Formula, Case, Functional, Local spin population from Voronoi analysis [electrons]
monoclinic HfO₂, "F_O-Y_Hf complex, charge -1, spin 1/2, on the O site with 3 Hf at a mean 2.08 Å, about C1 symmetry, nucleus: Y with 6 O at 2.15 to 2.33 Å and 1 F at 2.24 Å, part of the defect, 4.22 Å from the atom with the most spin", DD-PBE0 on HSE06 geometries, 0.000